First-principles data

| formula | space group | case | functional | remark | result | experiment |
|---|---|---|---|---|---|---|
| ZrAlC₂ (zirconium aluminum carbide) | No. 123 | (1 1 0)-oriented surface, d_slab = 11.4 Å | WC | doubtful: it includes the strain energy of another functional's geometry | surface energy 1.3 J/m2 | - |
| ordered Mg₀.₅Zn₀.₅O | No. 12 | - | r²SCAN | - | lattice constant a 15.57 Å; lattice constant b 2.998 Å; lattice constant c 5.185 Å | - |
| WC-type niobium mononitride(112̄0) surface | - | d_slab = 8.9 Å | GGA-PBE | - | work function 4.1 eV | NbN (phase not stated): work function 3.92 eV |
| Pt-Au-Bi-Sn compound PtAu₃Bi₂Sn₂ | No. 156 | - | GGA-PBE | - | volume 25 Å³/atom | - |
| TaW₂Si₆ (tantalum tungsten silicide) | No. 12 | neutral W vacancy, 27 atoms per supercell | r2SCAN+SOC | - | density of states within about 0.4 eV of the Fermi level 0.245 states/eV per atom | - |
| TaRe | Cmmm | Sc substituting for Ta, 1 in 16 | GGA-PBEsol | doubtful: it includes the strain energy of another functional's geometry | substitution energy 0.3 eV | - |
| beta-hafnium chloronitride | - | neutral F interstitial, 24 atoms per supercell | PBE+D3(BJ) | - | net spin moment of the cell 0.969 μB; largest spin moment on one atom 0.331 μB | - |
| SnGe₂Te₃ | No. 8 | - | GGA-PBE | - | theoretical band gap 0.3 eV | - |